crystal  symmetry  case  functional  remark  result
(C4H6O4)(CH4ON2)  P-1  -  diffusion Monte Carlo on cohesion (with LDA's fixed nodes, against r2SCAN+rVV10)  -  correction by diffusion Monte Carlo to the cohesive energy -0.04 eV per atom
In7Te  Cmmm  (911) surface plane  r2SCAN+rVV10  perhaps lowered by a distortion  surface energy 0.39 J/m²
Mn6Si2B  P-62m  -  r²SCAN  -  volume 11.9 Å³ per atom
HfCoGe2  Pbam  double counting: fixed, bands: r2scan, kelvin: 600  r2SCAN+DMFT at 600 K with a fixed double counting, paramagnetic  -  paramagnet's gap by DMFT 0.0 eV; mass enhancement by DMFT 1.30; electronic heat capacity coefficient γ by DMFT, per formula unit 8.9 mJ/(mol K²); paramagnet's largest lasting local moment along one axis by DMFT 0.25 μB; largest instantaneous local moment along one axis by DMFT 1.41 μB
BaCa2Cl6  P-31m  -  r²SCAN  -  volume 31.7 Å³ per atom
Co5Al4Si  P4/mmm  -  r²SCAN  the magnetic order is undecided  largest atomic moment 0.73 μB; magnetisation 0.18 T; size of the spin polarisation at Fermi level 60 %; lead of parallel spins over the best other order 1 meV per magnetic atom
antiperovskite Rb3AuO  -  -  HSE06  -  theoretical band gap 1.03 eV
EuIr2Al2  P4/nmm  -  r²SCAN  -  volume 18.4 Å³ per atom
Dy3Ni6Al2  Im-3m  -  r²SCAN  -  density 8.56 g/cm³; energy above competing phases -20 meV/atom; states at Fermi level 0.56 per eV per atom
KAuTl4  Pmma  -  HSE06  -  theoretical band gap 0.00 eV
Rb2Ge2Se5  C2/c  -  HSE06  -  theoretical least direct gap 2.57 eV; theoretical band gap with spin-orbit coupling 2.54 eV
CuFeO3  R-3  -  r2SCAN+U+rVV10  -  gain of a spin spiral over the lowest collinear order 0.0 meV per magnetic atom; share of a twist's cost that competing couplings take away 0.00 %; angle from collinear of the spiral's nearest spins that turn 0.00 °; twist of the spin spiral 0 ° per nm